DFT results

Pt3 Rh3 Sn2 (Pmmm, no. 47) / r2SCAN / worst-axis ρ0λ 14.7 ×10⁻¹⁶ Ω m²
CaCu5-type SrCu₅ / r2SCAN / worst-axis ρ0λ 14.6 ×10⁻¹⁶ Ω m²
Ba3LaNb2O9 (P-3m1) / r2SCAN / worst-axis ρ0λ 36.5 ×10⁻¹⁶ Ω m² / spin polarisation of the current 17 %
Ir2AuSi4 (R-3m) / r2SCAN / worst-axis ρ0λ 25.1 ×10⁻¹⁶ Ω m²
Al3 Ta1 (Pmmn, no. 59) / r2SCAN / worst-axis ρ0λ 483 ×10⁻¹⁶ Ω m²
BaFeZnGa2 (P4/mmm) / r2SCAN / worst-axis ρ0λ 114 ×10⁻¹⁶ Ω m²
Mg1 Rh1 Sn2 Sr1 (P4/nmm, no. 129) / r2SCAN / worst-axis ρ0λ 28.4 ×10⁻¹⁶ Ω m²
Cu3 Lu1 Pt2 (R3m, no. 160) / r2SCAN / worst-axis ρ0λ 18.1 ×10⁻¹⁶ Ω m²
HfTiIr (Imma) / r2SCAN / worst-axis ρ0λ 19.6 ×10⁻¹⁶ Ω m²
Au4 Ba1 Ca2 (Immm, no. 71) / r2SCAN / worst-axis ρ0λ 29.7 ×10⁻¹⁶ Ω m²
Sc6ZnSb2 (P-62m) / r2SCAN / worst-axis ρ0λ 61.9 ×10⁻¹⁶ Ω m² / spin polarisation of the current 51 %
Au3 Ca2 Mg1 (P3̄m1, no. 164) / r2SCAN / worst-axis ρ0λ 15.8 ×10⁻¹⁶ Ω m²
Fe3 Rh1 (Immm, no. 71) / r2SCAN / worst-axis ρ0λ 12.0 ×10⁻¹⁶ Ω m² / spin polarisation of the current 60 %
C4 Zn1 Zr8 (I4/m, no. 87) / r2SCAN / worst-axis ρ0λ 32.0 ×10⁻¹⁶ Ω m²
Pd1 Se2 (Pbcn, no. 60) / r2SCAN / worst-axis ρ0λ 26.1 ×10⁻¹⁶ Ω m²
Ta1 Ti8 (I4/mmm, no. 139) / r2SCAN / worst-axis ρ0λ 7.38 ×10⁻¹⁶ Ω m²